Calculated properties

## Cu3InAlBi3 in #1
r2SCAN+rVV10 results
volume: 22 A^3/atom

## Ba2In2SnN4 in #12
DFT (r2SCAN) results
volume: 22 A^3/atom

## Ti4RuGe in #11
DFT (r2SCAN) results
volume: 15 A^3/atom

## BAsO3 in R3
r2SCAN+rVV10 results
volume: 13 A^3/atom

## HfSnN2 in #166
DFT (r2SCAN) results
volume: 14 A^3/atom

## Na2VO(SO4)2 in #9
r2SCAN+U+rVV10 results
volume: 13 A^3/atom

## LiCaAs in #129
DFT (r2SCAN) results
volume: 21 A^3/atom

## W6Ge in C2/m
DFT (r2SCAN) results
volume: 17 A^3/atom

## HfMo3O6 in #10
DFT (r2SCAN) results
volume: 12 A^3/atom

## BaBiMnFeO5 in #129
DFT (r2SCAN) results
volume: 14 A^3/atom

## LaInGa2O6 in Pbcn
DFT (r2SCAN) results
volume: 13 A^3/atom

## Cr2S3 in #167
r2SCAN+rVV10 results
volume: 17 A^3/atom

## Cu2TaO3 in #13
DFT (r2SCAN) results
volume: 13 A^3/atom

## MoN2 in #187
DFT (r2SCAN) results
volume: 9 A^3/atom

## BaCuGaP2 in #14
DFT (r2SCAN) results
volume: 20 A^3/atom

## Sc2Fe3Si3 in #11
DFT (r2SCAN) results
volume: 15 A^3/atom